Task: estimate the CCSD(T)//ωB97X-D3(BJ) result for gaseous BPhCl2 (name: dichloro(phenyl)borane) (remark: not checked against measurements).
Answer: ionisation energy (vertical) 9.65 eV, first adiabatic ionization energy 9.36 eV, vertical electron affinity (VEA) 0.45 eV, adiabatic electron affinity (AEA) 0.71 eV and E(neutral) − E(anion) at the anion's equilibrium geometry 0.81 eV

Q: What does ωB97M-V//ωB97X-D3(BJ) give for gaseous Cu(nacnac)(CNMe) (name: (N,N'-dimethyl-2,4-pentanediiminato)(methyl isocyanide)copper) (remark: not checked against measurements)?
A: The ionisation energy (vertical) is 6.15 eV and the first adiabatic ionization energy is 6.02 eV.

Task: estimate the ωB97M-V//ωB97X-D3(BJ) result for gaseous Zr(CF3)(OMe)3 (name: trimethoxo(trifluoromethyl)zirconium) (remark: not checked against measurements; probably too low, as the hole spreads too widely).
Answer: ionisation energy (vertical) 9.97 eV

Task: estimate the CCSD(T)//ωB97X-D3(BJ) result for gaseous Co(CO)2(NO)(PH3) (name: dicarbonyl(nitrosyl)(phosphine)cobalt) (remark: not checked against measurements).
Answer: ionisation energy (vertical) 7.90 eV, adiabatic electron affinity (AEA) 0.72 eV and E(neutral) − E(anion) at the anion's equilibrium geometry 1.46 eV

Q: What does PBE0-D3(BJ)//ωB97X-D3(BJ) give for gaseous Cr(CO)4(OH2) (name: aquatetracarbonylchromium) (remark: not checked against measurements; the double hybrid and the other functionals disagree)?
A: The ionisation energy (vertical) is 7.48 eV and the vertical electron affinity (VEA) is 0.84 eV.

Task: estimate the ωB97M-V//ωB97X-D3(BJ) result for gaseous Ru(CO)2(tBu-dad) (name: dicarbonyl(1,4-di-tert-butyl-1,4-diazabutadiene)ruthenium) (remark: not checked against measurements; a ground state's spin is unsure).
Answer: ionisation energy (vertical) 5.91 eV, first adiabatic ionization energy 5.59 eV, vertical electron affinity (VEA) 1.49 eV and adiabatic electron affinity (AEA) 1.67 eV

Q: What does CCSD(T)//ωB97X-D3(BJ) give for gaseous GeMe3(NCO) (name: (isocyanato)trimethylgermane) (remark: not checked against measurements)?
A: The ionisation energy (vertical) is 10.14 eV and the first adiabatic ionization energy is 9.59 eV.

Task: estimate the r2SCAN-D4//ωB97X-D3(BJ) result for gaseous Cu(nacnac)(C2H4) (name: (N,N'-dimethyl-2,4-pentanediiminato)(ethylene)copper) (remark: not checked against measurements).
Answer: ionisation energy (vertical) 6.48 eV and first adiabatic ionization energy 6.44 eV